MgO (space group Fm-3m), N on O's site, charge 0, spin 1/2, about D3d symmetry, nucleus: Mg with 5 O at 2.07 to 2.12 Å and 1 N at 2.14 Å, 2.14 Å from the atom with the most spin, mean of 6 alike | HSE06 | ²⁵Mg nuclear quadrupole coupling constant: -2.57 MHz | nuclear quadrupole coupling asymmetry η: 0.23 | N↑ − N↓ in the atom's Voronoi cell: 0.011 electrons | p-orbital spin population in the atom's PAW sphere: 0.002 electrons | d contribution to the site's PAW-sphere spin magnetisation: 0.002 electrons